DFT results

compound & space group & theory & electronic permittivity by r2SCAN \\
\hline
Li2CaMgAl2N4 & Pc & r2SCAN meta-GGA & 4.68 \\
MgHfS2 & P6_3/mmc & r2SCAN meta-GGA & 14.42 \\
MgBeTe2 & I-42d & r2SCAN meta-GGA & 5.96 \\
Lu2CdSe4 & Fd-3m & r2SCAN meta-GGA & 6.52 \\
Mg7Zn2As2Te6 & P-3m1 & r2SCAN meta-GGA & 8.76 \\
Zr2Ru3OsSi2 & Pn-3m & r2SCAN meta-GGA & 26.09 \\
Zn5BeGa2Al10O24 & C2 & r2SCAN meta-GGA & 3.28 \\
MgGeTeO6 & P4_2nm & r2SCAN meta-GGA & 3.87 \\